ωB97M-V/SMD//B3LYP-D4 with no outer waters predicts that the [Ir(C6H5N3)(H2O)5]3+ cation in aqueous media (octahedral, singlet, ligand bound by 1 ring N, protonated at ring N; ligand, in any protonation state: benzotriazole) has a highest occupied molecular orbital (HOMO) energy of -9.416 eV, a LUMO energy (may be a diffuse state) of -0.114 eV, an implicit solvation energy of -1772.4 kJ mol⁻¹ and a dipole moment relative to the centre of mass of 11.85 D.

ωB97M-V/SMD//B3LYP-D4 with no outer waters gives aqueous [Sc(C2H7O7P2)(H2O)6]²⁺ (square antiprismatic, singlet, ligand bound by 2 phosphoryl O, protonated at alcohol O and phosphoryl O ×3; ligand, in any protonation state: 1-hydroxyethane-1,1-diphosphonate) a highest occupied molecular orbital (HOMO) energy of -10.516 eV, a LUMO energy (may be a diffuse state) of 0.357 eV, an implicit solvation energy of -858.2 kJ mol⁻¹ and a dipole moment relative to the centre of mass of 20.28 D.

ωB97M-V/SMD//B3LYP-D4 with no outer waters gives [La(C5H7O2)(OH)(H2O)4]+ (solvent: water) (distorted pentagonal bipyramidal, singlet, ligand bound by 2 carbonyl O; ligand, in any protonation state: acetylacetonate) a highest occupied molecular orbital (HOMO) energy of -8.647 eV, a LUMO energy (may be a diffuse state) of 0.358 eV, an implicit solvation energy of -402.4 kJ mol⁻¹ and a dipole moment relative to the centre of mass of 15.53 D.

ωB97M-V/SMD//B3LYP-D4 with no outer waters predicts that the dication [Co(C10H8N2)(H2O)4]²⁺ in water (octahedral, quartet, ligand bound by 2 ring N; ligand, in any protonation state: 2,2′-bipyridine) has a highest occupied molecular orbital (HOMO) energy of -9.276 eV, a LUMO energy (may be a diffuse state) of -0.304 eV, an implicit solvation energy of -758.8 kJ mol⁻¹ and a dipole moment relative to the centre of mass of 9.07 D.

ωB97M-V/SMD//B3LYP-D4 with no outer waters predicts that [Hf(C2H2O3)(OH)4]²⁻ dissolved in water (distorted octahedral, singlet, ligand bound by 1 alcohol O and 1 carboxyl O; ligand, in any protonation state: glycolate) has a highest occupied molecular orbital (HOMO) energy of -9.320 eV, a LUMO energy (may be a diffuse state) of 0.910 eV, an implicit solvation energy of -847.7 kJ mol⁻¹ and a dipole moment relative to the centre of mass of 5.87 D.

ωB97M-V/SMD//B3LYP-D4 with no outer waters predicts that aqueous [CrO2(C3H3O4)(OH)] (tetrahedral, singlet, ligand bound by 1 carboxyl O, protonated at carboxyl O; ligand, in any protonation state: malonate) has a highest occupied molecular orbital (HOMO) energy of -11.050 eV, a LUMO energy (may be a diffuse state) of -1.914 eV, an implicit solvation energy of -77.6 kJ mol⁻¹ and a dipole moment μ of 7.33 D.